Bi3SbTe6, isolated sheet; rSCAN; electron affinity (EA): 4.3 eV
ZrNCl, isolated sheet, biaxially strained in plane by -2.4%; revPBE; electron affinity (EA): 4.1 eV
GeGaSbTe4, isolated sheet, biaxially strained in plane by +2.4%; RPBE+SOC (remark: doubtful); electron affinity (EA): 4.9 eV
CaSn3O4, isolated sheet, biaxially strained in plane by +2%; HSE06@PBE (remark: doubtful); electron affinity (EA): 2.9 eV
GeBi2Te4, isolated sheet; PBEsol; electron affinity (EA): 4.2 eV
MoSe2, isolated sheet, biaxially strained in plane by -2%; HSE06@PBE; electron affinity (EA): 3.4 eV
MoSeTe, isolated sheet; revPBE; electron affinity (EA): 3.8 eV
InGaSe3, sheet; PBE (remark: doubtful); electron affinity (EA): 5.8 eV